Within PBEsol on HSE06 geometries, a Si dangling bond (backed by two N and one O) with added F (charge 0; 3.2 Å into the amorphous Si2N2O from the interface; nearest its centre are F at 0.8 Å, Si at 0.8 Å and O at 1.9 Å) in a stack of Si2N2O-on-silicon system with (001) substrate orientation (remark: atoms' shifts narrowly missed their lab check; one small model of the interface) is found to have an initial-state Si 2p XPS shift produced by the defect at a single atomic site 0.8 Å from its center of 0.88 eV, an initial-state O 1s XPS shift produced by the defect at a single atomic site 1.9 Å from its center of 0.07 eV, a defect-induced initial-state N 1s binding-energy shift for one atom 2.1 Å from the defect center (lower-valued of 2 site types at that distance) of 0.12 eV, a defect-induced N 1s core-level binding energy shift (initial-state approximation, single atom at 2.1 Å from the defect centre, higher-valued of 2 groups there) of 0.18 eV, an initial-state O 1s XPS shift produced by the defect at a single atomic site 2.7 Å from its center of -0.03 eV and an initial-state Si 2p XPS shift produced by the defect at a single atomic site 2.7 Å from its center of 0.06 eV.